Task: estimate the GGA-PBEsol result for the band of the O-H stretch of weakly hydrogen-bonded OH bonded to Hf and Si (mixed with the O-H stretch of hydrogen-bonded OH bonded to Si; one mode per cell) at the reacting site after the step O-HfCl3* + HCOOH → O-HfCl2(O2CH)* + HCl (earlier: HfCl4 binds at O-H and loses Cl as HCl) on α-cristobalite SiO2(101) with 4.9 single silanols per nm² (1.6 nm² cell) (remark: another conformer than in r2SCAN+rVV10; the product may have lower forms).
Answer: mean bond length ⟨r⟩ of the stretching bonds 0.996 Å